First-principles data

| Compound | Symmetry | Functional | Result |
|---|---|---|---|
| TlSbF8 | P-1 | r2SCAN+rVV10 | energy separation to the next band at the valence band maximum 0.23 eV; smallest splitting between the lowest and next conduction bands near the conduction band minimum 3.25 eV; closest approach in energy of the top valence band to the next lower band around the VBM 0.13 eV |
| MgZn2F6 | P-31m | r2SCAN+rVV10 | energy separation to the next band at the valence band maximum 0.28 eV; closest approach in energy of the top valence band to the next lower band around the VBM 0.00 eV; splitting between the spin-up and spin-down conduction band minima 0.00 eV; depth of the highest opposite-spin valence state below the valence band maximum 0.00 eV |